{"compound": "pyroxene NaGe2VO6", "method": "r2SCAN", "ρ_calc [g/cm³]": 4.53, "E_hull (compound itself excluded from the hull) [meV per atom]": -3, "cohesive energy per atom [eV/atom]": 5.15}
{"compound": "cubic F10 Tl1 Y3", "space_group": "Fm-3m, No. 225", "method": "r2SCANh", "E_f [eV/atom]": -4.17}
{"compound": "tetragonal Ag2 Ba1 Mg2", "space_group": "I4/mmm, No. 139", "method": "PBE", "E_f [eV/atom]": -0.24}
{"compound": "MnI2", "space_group": "P-3m1", "method": "HSE06+D3", "net magnetization [μB/atom]": 0.00}
{"compound": "tetragonal Ba2 Mn1 O6 Sb1", "space_group": "I4/mmm, No. 139", "method": "HSE06", "computed min. direct gap [eV]": 2.44}
{"compound": "monoclinic O6 Os1 Pb2 Sc1", "space_group": "C2/m, No. 12", "method": "r2SCAN", "ρ_calc [g/cm³]": 9.52, "E_hull (compound itself excluded from the hull) [meV per atom]": 14, "cohesive energy per atom [eV/atom]": 5.37}
{"compound": "orthorhombic As4 Eu3 Pd4", "space_group": "Pmmm, No. 47", "method": "r2SCAN", "E_f [eV/atom]": -1.04}
{"compound": "CdFeF4", "space_group": "P2/c", "method": "r2SCAN+U", "ρ_calc [g/cm³]": 5.10, "E_hull (compound itself excluded from the hull) [meV per atom]": 36}